First-principles data

Compound & Symmetry & System & Theory & Remark & Result \\
\hline
intermetallic RbBi2 & Fd-3m & - & DFT (r2SCAN) & doubtful & electronic density of states near the Fermi level (within about 0.4 eV) 0.403 states/eV per atom \\
ordered HfGe0.5Si0.5Te & P-4m2 & - & DFT-PBEsol & - & electronic density of states near the Fermi level (within about 0.4 eV) 0.169 states/eV per atom \\
Ti3HfCN3 & R3m & - & DFT-PBE & - & electronic density of states near the Fermi level (within about 0.4 eV) 0.364 states/eV per atom \\
Ga6PNAs3Sb & Cm & - & DFT (r2SCAN) & - & electronic density of states near the Fermi level (within about 0.4 eV) 0.066 states/eV per atom \\
Nb2TaCN2 & I4mm & S atom occupying a N lattice site (next to 2 Nb and 4 Ta), 1/10 substitution & optB88-vdW & - & electronic density of states near the Fermi level (within about 0.4 eV) 0.380 states/eV per atom \\
scandium nickel silicide ScNi2Si2 & I4/mmm & neutral antisite Ni on the Si sublattice, 25 atoms/cell & DFT (r2SCAN) & doubtful: the average over energy may be far from the value at the Fermi level itself, and can even change the other way & electronic density of states near the Fermi level (within about 0.4 eV) 0.644 states/eV per atom \\
iridium telluride IrTe2 & C2/m & - & AM05 & - & electronic density of states near the Fermi level (within about 0.4 eV) 0.280 states/eV per atom \\
cubic ZrC & - & Ta atom occupying a Zr lattice site, 1/16 substitution & DFT (r2SCAN) & - & electronic density of states near the Fermi level (within about 0.4 eV) 0.146 states/eV per atom \\
niobium molybdenum sulfide NbMoS4 & P-3m1 & As atom occupying a S lattice site (site 4 of 4), x_As = 12.5% & GFN1-xTB (tight binding) & - & electronic density of states near the Fermi level (within about 0.4 eV) 0.703 states/eV per atom \\
Si3C & P-1 & - & DFT-PBE & - & electronic density of states near the Fermi level (within about 0.4 eV) 0.132 states/eV per atom \\
PdTeSe & P213 & - & DFT-PBEsol & - & electronic density of states near the Fermi level (within about 0.4 eV) 0.536 states/eV per atom; formation energy referenced to the Pa-3 phases of PdTe2 and PdSe2 -4.575 meV per atom \\
PtAsCu6 & Fm-3m & Hg atom occupying a Pt lattice site, 1/4 substitution & DFT (r2SCAN) & - & electronic density of states near the Fermi level (within about 0.4 eV) 0.351 states/eV per atom \\
strontium niobium oxide SrNbO3 & C2/m & - & rev-vdW-DF2 & - & electronic density of states near the Fermi level (within about 0.4 eV) 0.247 states/eV per atom \\
titanium molybdenum nitride TiMo3N4 & P-6m2 & - & DFT-PBE & - & electronic density of states near the Fermi level (within about 0.4 eV) 0.448 states/eV per atom; G_VRH 210.5 GPa; Hill Young's modulus EH 518.7 GPa; elastic stiffness constant C11 568.3 GPa; elastic stiffness constant C12 172.5 GPa; elastic stiffness constant C13 186.0 GPa \\
LiHg3 & P63/mmc & - & DFT-PBEsol & - & electronic density of states near the Fermi level (within about 0.4 eV) 0.255 states/eV per atom \\
ordered ZrS1.5Se0.5 & P3m1 & - & revTPSS & doubtful & electronic density of states near the Fermi level (within about 0.4 eV) 0.267 states/eV per atom \\
δ-TiH2 & Fm-3m & neutral interstitial C atom, 48 atoms/cell & DFT (r2SCAN) & - & electronic density of states near the Fermi level (within about 0.4 eV) 0.439 states/eV per atom \\
tungsten rhenium oxide WReO6 & Pmma & As atom occupying an O lattice site (site 1 of 5), x_As = 8.33% & DFT (r2SCAN) & - & electronic density of states near the Fermi level (within about 0.4 eV) 0.180 states/eV per atom \\
scandium sulfide ScS & Immm & (110) biaxial strain, ε∥ = -0.75% & WC & - & electronic density of states near the Fermi level (within about 0.4 eV) 0.501 states/eV per atom \\
nickel silicide NiSi & Pmmn & Zn atom occupying a Ni lattice site, +0.75% equibiaxial strain parallel to (001), Zn doping level 6.25% & DFT (LDA) & - & electronic density of states near the Fermi level (within about 0.4 eV) 0.355 states/eV per atom \\
TiV4Si3 & I4/mcm & - & DFT (LDA) & - & electronic density of states near the Fermi level (within about 0.4 eV) 0.858 states/eV per atom \\
orthorhombic CrB & - & neutral antisite Cr on the B sublattice, 24 atoms/cell & DFT (r2SCAN) & - & electronic density of states near the Fermi level (within about 0.4 eV) 0.618 states/eV per atom \\
iron boride Fe2B & I4/mcm & S atom occupying a B lattice site, 1/8 substitution & DFT (r2SCAN) & - & electronic density of states near the Fermi level (within about 0.4 eV) 0.506 states/eV per atom; DOS spin polarization near EF -40.65 %; net spin magnetic moment per cell 36.4 μ_B; largest on-site spin moment 2.416 μ_B \\
RuNiAl6 & P-6m2 & neutral Al vacancy (next to 3 Ru), 32-atom cell & DFT-PBE & - & electronic density of states near the Fermi level (within about 0.4 eV) 0.298 states/eV per atom \\